{"formula": "V5Ru4Ir", "sg": "P4/mmm", "xc": "DFT (r2SCAN)", "3d-projected electron count per V site in the occupied bands": 3.8, "V 3d-band center vs. E_F (occupied states) [eV]": -2.65, "4d-projected electron count per Ru site in the occupied bands": 7.3, "Ru 4d-band center vs. E_F (occupied states) [eV]": -3.46, "5d-projected electron count per Ir site in the occupied bands": 8.0, "Ir 5d-band center vs. E_F (occupied states) [eV]": -3.63}
{"formula": "Sr2Mg3Pd2", "sg": "C2/m, No. 12", "xc": "DFT (r2SCAN)", "4d-projected electron count per Pd site in the occupied bands": 9.7, "Pd 4d-band center vs. E_F (occupied states) [eV]": -2.97}
{"formula": "Sr2GdWO6", "sg": "C2/m", "xc": "r²SCAN+U", "2p-projected electron count per O site in the occupied bands": 5.0, "DOS-weighted average of E − E_VBM over occupied O 2p states [eV]": -4.07}
{"formula": "K2AgYbCl6", "sg": "R-3m, No. 166", "xc": "r²SCAN+rVV10", "3p-projected electron count per K site in the occupied bands": 6.0, "DOS-weighted average of E − E_VBM over occupied K 3p states [eV]": -13.01, "4d-projected electron count per Ag site in the occupied bands": 9.8, "DOS-weighted average of E − E_VBM over occupied Ag 4d states [eV]": -1.94, "5d-projected electron count per Yb site in the occupied bands": 1.9, "4f-projected electron count per Yb site in the occupied bands": 13.2}
{"formula": "LaP3O9 (lanthanum metaphosphate)", "sg": "Cc, No. 9", "xc": "DFT (r2SCAN)", "2p-projected electron count per O site in the occupied bands": 4.9, "DOS-weighted average of E − E_VBM over occupied O 2p states [eV]": -2.55}
{"formula": "ScAu2Al2", "sg": "P4/nmm, No. 129", "xc": "DFT (r2SCAN)", "3d-projected electron count per Sc site in the occupied bands": 1.8, "Sc 3d-band center vs. E_F (occupied states) [eV]": -1.59, "5d-projected electron count per Au site in the occupied bands": 9.6, "Au 5d-band center vs. E_F (occupied states) [eV]": -5.75, "3p-projected electron count per Al site in the occupied bands": 2.5, "Al 3p-band center vs. E_F (occupied states) [eV]": -3.56}
{"formula": "MnPd6Zn5", "sg": "Cmmm, No. 65", "xc": "DFT (r2SCAN)", "3d-projected electron count per Mn site in the occupied bands": 5.5, "Mn 3d-band center vs. E_F (occupied states) [eV]": -3.36, "4d-projected electron count per Pd site in the occupied bands": 9.5, "Pd 4d-band center vs. E_F (occupied states) [eV]": -3.36, "3d-projected electron count per Zn site in the occupied bands": 10, "Zn 3d-band center vs. E_F (occupied states) [eV]": -7.48}
{"formula": "Ca2Cu3Si", "sg": "Cm, No. 8", "xc": "DFT (r2SCAN)", "3d-projected electron count per Cu site in the occupied bands": 9.8, "Cu 3d-band center vs. E_F (occupied states) [eV]": -3.02, "3p-projected electron count per Si site in the occupied bands": 3.9, "Si 3p-band center vs. E_F (occupied states) [eV]": -2.57}
{"formula": "CrGeWO6", "sg": "P4_2nm, No. 102", "xc": "r²SCAN+U", "3d-projected electron count per Cr site in the occupied bands": 4.0, "DOS-weighted average of E − E_VBM over occupied Cr 3d states [eV]": -2.44, "4s-projected electron count per Ge site in the occupied bands": 0.6, "DOS-weighted average of E − E_VBM over occupied Ge 4s states [eV]": -8.61, "4p-projected electron count per Ge site in the occupied bands": 0.9, "DOS-weighted average of E − E_VBM over occupied Ge 4p states [eV]": -6.01}
{"formula": "Li2Cu3SbO8", "sg": "R-3", "xc": "DFT (r2SCAN)", "3d-projected electron count per Cu site in the occupied bands": 9.0, "DOS-weighted average of E − E_VBM over occupied Cu 3d states [eV]": -3.03, "5s-projected electron count per Sb site in the occupied bands": 0.7, "DOS-weighted average of E − E_VBM over occupied Sb 5s states [eV]": -8.04, "5p-projected electron count per Sb site in the occupied bands": 1.1, "DOS-weighted average of E − E_VBM over occupied Sb 5p states [eV]": -4.84}
{"formula": "TaPdPt6", "sg": "P4/mmm, No. 123", "xc": "DFT (r2SCAN)", "5d-projected electron count per Ta site in the occupied bands": 3.7, "Ta 5d-band center vs. E_F (occupied states) [eV]": -3.92, "4d-projected electron count per Pd site in the occupied bands": 9.3, "Pd 4d-band center vs. E_F (occupied states) [eV]": -2.47, "5d-projected electron count per Pt site in the occupied bands": 8.9, "Pt 5d-band center vs. E_F (occupied states) [eV]": -3.60}
{"formula": "K5NaH6", "sg": "C2/m, No. 12", "xc": "DFT (r2SCAN)", "3p-projected electron count per K site in the occupied bands": 6.0, "DOS-weighted average of E − E_VBM over occupied K 3p states [eV]": -12.88, "1s-projected electron count per H site in the occupied bands": 1.6, "DOS-weighted average of E − E_VBM over occupied H 1s states [eV]": -0.41}